| Crystal | Symmetry | Case | Theory | Remark | Result |
|---|---|---|---|---|---|
| rhombohedral Sr<sub>2</sub>Ba<sub>5</sub> | R-3m, #166 | - | PBEsol | - | near-Fermi-level density of states (DOS, window half-width ≈ 0.2 eV) 1.288 states/eV per atom; isotropic shear modulus μ (Hill approximation) 6.41 GPa; Hill Young's modulus E<sub>H</sub> 15.88 GPa; second-order elastic constant C<sub>11</sub> 22.93 GPa; second-order elastic constant C<sub>12</sub> 5.15 GPa; second-order elastic constant C<sub>13</sub> 2.19 GPa |
| rhombohedral TcAg<sub>2</sub>I<sub>6</sub> | R-3, #148 | - | vdW-DF3-opt1 | - | near-Fermi-level density of states (DOS, window half-width ≈ 0.2 eV) 1.010 states/eV per atom |
| tetragonal Al<sub>2</sub>Ru<sub>5</sub>Ta<sub>2</sub>Ti (110) surface | P4/mmm, #123 | 8.7 Å film | r2SCAN | - | near-Fermi-level density of states (DOS, window half-width ≈ 0.2 eV) 0.647 states/eV per atom |
| tetragonal ZnNiCoTi (100) surface | I-4m2, #119 | 3.8 Å film | r²SCAN+rVV10 | - | near-Fermi-level density of states (DOS, window half-width ≈ 0.2 eV) 0.875 states/eV per atom |
| tetragonal Pd<sub>2</sub>Mg<sub>4</sub>Ca (001) surface | P4<sub>2</sub>/mnm, #136 | 6.6 Å film | SCAN+rVV10 | doubtful | near-Fermi-level density of states (DOS, window half-width ≈ 0.2 eV) 0.509 states/eV per atom |
| Hf3ZrC4 | P4/mmm | - | HISS | - | near-Fermi-level density of states (DOS, window half-width ≈ 0.2 eV) 0.086 states/eV per atom |
| monoclinic Ag<sub>2</sub>Sr<sub>2</sub>Ge (010) surface | C2/c, #15 | 6.0 Å film | r2SCAN | - | near-Fermi-level density of states (DOS, window half-width ≈ 0.2 eV) 0.649 states/eV per atom |
| Cu<sub>2</sub>RuY<sub>8</sub> | - | (110) thin film, about 10 Å thick (on the ordered crystal's own axes), with La for the outermost Y | PBEsol | - | near-Fermi-level density of states (DOS, window half-width ≈ 0.2 eV) 1.147 states/eV per atom; spin polarisation in the vicinity of the Fermi level -0.70 %; maximum local spin moment 0.017 Bohr magnetons |
| tetragonal YMg<sub>3</sub>Ca<sub>2</sub> (110) surface | P4/mmm, #123 | 10.8 Å film | LDA | - | near-Fermi-level density of states (DOS, window half-width ≈ 0.2 eV) 1.051 states/eV per atom |
| RuPt2 | I4/mmm | (001) surface, 11.7 Å film | optB88-vdW | - | near-Fermi-level density of states (DOS, window half-width ≈ 0.2 eV) 1.336 states/eV per atom |
| Ti2NbIn | Fm-3m | (110) surface, 6.9 Å film | MS-PBEl | - | near-Fermi-level density of states (DOS, window half-width ≈ 0.2 eV) 1.452 states/eV per atom |
| trigonal CuNi<sub>2</sub>Co<sub>2</sub> | P-3m1, #164 | - | PBEsol+SOC | - | near-Fermi-level density of states (DOS, window half-width ≈ 0.2 eV) 0.894 states/eV per atom; maximum local spin moment 1.602 Bohr magnetons; largest absolute orbital contribution to an atom's magnetic moment 0.062 Bohr magnetons |
| orthorhombic Ta<sub>2</sub>CN (110) surface | Cmc2<sub>1</sub>, #36 | 4.1 Å film | r²SCAN+rVV10 | - | near-Fermi-level density of states (DOS, window half-width ≈ 0.2 eV) 0.656 states/eV per atom |
| orthorhombic FeNb<sub>8</sub> | Fmmm, #69 | - | HISS | - | near-Fermi-level density of states (DOS, window half-width ≈ 0.2 eV) 0.802 states/eV per atom |
| trigonal AlCu<sub>2</sub> (10-10) surface | P-3m1, #164 | 10.7 Å film | HSE06 | - | near-Fermi-level density of states (DOS, window half-width ≈ 0.2 eV) 0.270 states/eV per atom |
| monoclinic MoTa<sub>2</sub>HfC<sub>4</sub> (010) surface | C2/m, #12 | 7.9 Å film | WC | - | near-Fermi-level density of states (DOS, window half-width ≈ 0.2 eV) 0.493 states/eV per atom |
| trigonal NbTa<sub>2</sub> (10-10) surface | P-3m1, #164 | 12.0 Å film | PBEsol | - | near-Fermi-level density of states (DOS, window half-width ≈ 0.2 eV) 1.459 states/eV per atom |
| monoclinic Cu<sub>2</sub>Pd<sub>6</sub>Ge (100) surface | C2/m, #12 | 8.0 Å film | HSE06 | doubtful | near-Fermi-level density of states (DOS, window half-width ≈ 0.2 eV) 0.287 states/eV per atom |
| Eu2PBr | R-3m | (10-10) surface, 3.6 Å film | PBEsol | doubtful | near-Fermi-level density of states (DOS, window half-width ≈ 0.2 eV) 2.383 states/eV per atom |
| orthorhombic Sc<sub>3</sub>Se (001) surface | Cmcm, #63 | 8.5 Å film | HSE06 | - | near-Fermi-level density of states (DOS, window half-width ≈ 0.2 eV) 0.729 states/eV per atom |
| Rh<sub>5</sub>Ge<sub>3</sub> | - | (100) thin film, about 14 Å thick | r2SCAN | - | near-Fermi-level density of states (DOS, window half-width ≈ 0.2 eV) 0.606 states/eV per atom |
| HfAgGe2 | P4/nmm | (100) surface, 9.6 Å film | HSE06 | - | near-Fermi-level density of states (DOS, window half-width ≈ 0.2 eV) 0.474 states/eV per atom |
| trigonal Au<sub>2</sub>Pt<sub>7</sub> (0001) surface | P-31m, #162 | 20.6 Å film | TM | - | near-Fermi-level density of states (DOS, window half-width ≈ 0.2 eV) 1.380 states/eV per atom |
| PtRuP | - | (110) thin film, about 8 Å thick, with Ni for the outermost Pt | HISS+SOC | - | near-Fermi-level density of states (DOS, window half-width ≈ 0.2 eV) 0.394 states/eV per atom |